{"formula": "Pt2Ag5(100) surface", "sg": "C2/m, monoclinic", "case": "8.9 Å slab", "xc": "vdW-DF2", "remark": "doubtful: it includes the strain energy of another functional's geometry", "surface formation energy [J/m2]": 1.02}
{"formula": "Ca2CdAsSb(100) surface", "sg": "Cmc21, orthorhombic", "case": "8.8 Å slab", "xc": "HSE06", "calculated minimum direct band gap [eV]": 1.114}
{"formula": "ZrIr2Si", "case": "slab model of the (001) surface, ~10 Å thick, indexed on the ordered crystal's axes, outermost Ir replaced by Ni", "xc": "HSE06", "workfunction [eV]": 4.29}
{"formula": "ZrTi2MoN2", "sg": "P2/m, monoclinic", "case": "Ti_Mo (q = 0) center, 24-atom supercell, referenced to the pure elements", "xc": "r2SCAN+SOC", "ΔEf [eV]": -1.30}
{"formula": "Ti2NSb(11-20) surface", "sg": "P63/mmc, hexagonal", "case": "8.0 Å slab", "xc": "HSE06", "remark": "doubtful: it includes the strain energy of another functional's geometry", "surface formation energy [J/m2]": 1.39}
{"formula": "HfMoS2Te2", "sg": "Cm", "xc": "r2SCAN+D3(BJ)", "calculated bandgap energy [eV]": 0.00}
{"formula": "β-GaS", "experimental value": "band gap = 2.5 eV", "xc": "evGW0@PBEsol", "calculated widest DOS gap near the Fermi level EF [eV]": 2.455, "calculated ε(lowest unoccupied) − ε(highest occupied) [eV]": 2.455}
{"formula": "MnNiSn", "sg": "P63/mmc", "case": "(11-20) surface, 8.6 Å film", "xc": "TM", "workfunction [eV]": 4.58}
{"formula": "Hf2ZrNiPd3As4", "sg": "Cm, monoclinic", "xc": "r2SCAN+rVV10", "formation energy from the elements [eV per atom]": -0.76}
{"formula": "CaMgAuAl", "sg": "C2/m", "xc": "GGA-PBEsol", "average volume per atom [Å3/atom]": 21.6}
{"formula": "K2NiF4-type Sr2HfO4", "xc": "SevenNet-0 (machine-learned potential)", "average volume per atom [Å3/atom]": 15.5}
{"formula": "GeSiC", "sg": "Cm", "xc": "r2SCAN+SOC", "DOS within ~0.4 eV of EF [states/eV per atom]": 0.096}